DFT results

Formula, Space group, Case, Method, Remark, Result, experiment
UAs, Pm-3m, -, rVV10, -, elastic stiffness coefficient c12 54.79 GPa; elastic stiffness coefficient c44 17.03 GPa; maximum site-projected spin moment 2.423 μB; VRH Poisson's ratio 0.361; longitudinal acoustic velocity (polycrystalline average) 3.362 km/s; transverse sound velocity vt of the polycrystalline aggregate 1.566 km/s, "UAs (NaCl type, Fm-3m): ordered moment 1.92 μB (for U, type I phase, just above the 63 K moment-jump transition, neutron diffraction)"
Sc2CoGa, P4/mmm, -, GGA-PBEsol, -, elastic stiffness coefficient c12 68.62 GPa; elastic stiffness coefficient c13 82.81 GPa; elastic stiffness coefficient c33 121.7 GPa; elastic stiffness coefficient c44 65.45 GPa; maximum site-projected spin moment 0.732 μB; magnetocrystalline anisotropy per atom (positive favours an easy axis over an easy plane) 0.002 meV atom⁻¹, -
VCo2Pt, P4/mmm, -, GGA-PBEsol, -, elastic stiffness coefficient c12 183.7 GPa; elastic stiffness coefficient c13 185.0 GPa; elastic stiffness coefficient c33 397.7 GPa; elastic stiffness coefficient c44 208.2 GPa; maximum site-projected spin moment 0.605 μB; VRH Poisson's ratio 0.244, -
Ni3Cd, I4/mmm, lattice fixed to that of Ni3Ga, GGA-PBEsol, -, elastic stiffness coefficient c12 250.9 GPa; elastic stiffness coefficient c13 293.3 GPa; elastic stiffness coefficient c33 350.6 GPa; elastic stiffness coefficient c44 146.9 GPa; maximum site-projected spin moment 0.300 μB; VRH Poisson's ratio 0.384, -
FeRhPt, I4mm, -, GGA-PBEsol, not the ground state, elastic stiffness coefficient c12 116.5 GPa; elastic stiffness coefficient c13 177.8 GPa; elastic stiffness coefficient c33 330.4 GPa; elastic stiffness coefficient c44 139.7 GPa; maximum site-projected spin moment 2.601 μB; VRH Poisson's ratio 0.297, -
VFeCoGe, P4mm, -, r²SCAN, -, elastic stiffness coefficient c12 88.33 GPa; elastic stiffness coefficient c13 116.1 GPa; elastic stiffness coefficient c33 286.3 GPa; elastic stiffness coefficient c44 73.87 GPa; maximum site-projected spin moment 1.586 μB; VRH Poisson's ratio 0.284, -